DFT-PBEsol gives Si substituting for Co at the asymmetric 61.9° grain boundary (1 -5 5)/(-7 -1 1) (Σ17) in fluorite CoSi2 (lowest arrangement found, 7.93 antisite atoms per nm²) (remark: not checked against measurements; a lower structure may exist; may depend on the cell's size) a mean segregation energy per antisite atom (segregated state minus substitutional state in bulk CoSi2) of -0.17 eV.